Computed values

RPBE gives the (10-10) surface plane of hexagonal U2PtAl3 (P6_3/mmc) an Ead of N using RPBE of -1.60 eV.
RPBE predicts that the (100) surface plane of monoclinic Ba6IrO2 (C2/c) has an Ead of N using RPBE of 0.29 eV.
RPBE gives the (110) surface plane of cubic Mn2VGe (Fm-3m) (remark: relaxed again to a volume 12% smaller than its try's) an Ead of N using RPBE of -1.53 eV.
RPBE predicts that the (110) surface plane of cubic MgAg2In (Fm-3m) has an Ead of N using RPBE of 1.46 eV.
RPBE predicts that the (131) surface of Zr2CdIn3 (Cmmm) has an Ead of N using RPBE of -1.49 eV.
RPBE predicts that the (111) surface plane of tetragonal Mn2ZnGa (P4/mmm) has an Ead of N using RPBE of -0.07 eV.
RPBE gives Y3RhGa3 (Cmcm) (remark: −1.22 eV and −2.13 eV on other faces) an Ead of N using RPBE of -1.42 eV.
RPBE predicts that the (001) surface plane of orthorhombic SrNi2Si (Pmmn) has an Ead of N using RPBE of 0.29 eV.
RPBE gives tetragonal LaRhIn5 (P4/mmm) an Ead of N using RPBE of -0.33 eV.
RPBE predicts that the (112) surface plane of orthorhombic CeRhZn2 (Cmcm) has an Ead of N using RPBE of -0.12 eV.
RPBE predicts that the (130) surface plane of orthorhombic Ti3SnO (Cmcm) has an Ead of N using RPBE of -2.11 eV.
RPBE gives the (0001) surface plane of hexagonal Fe5Si3 (P6_3/mcm) an Ead of N using RPBE of 0.23 eV.
RPBE gives the (001) surface of ZrNi2Si2 (I4/mmm) (slab: large) an Ead of N using RPBE of -1.62 eV.
RPBE predicts that the (001) surface plane of CuAl2-type iron digermanide (slab: large) has an Ead of N using RPBE of 0.77 eV.
RPBE gives the (112) surface plane of orthorhombic Hf2Cu2Ga3 (Cmcm) an Ead of N using RPBE of -1.60 eV.
RPBE gives the (30-2) surface plane of monoclinic SrPt2As2 (P2_1/c) an Ead of N using RPBE of 1.14 eV.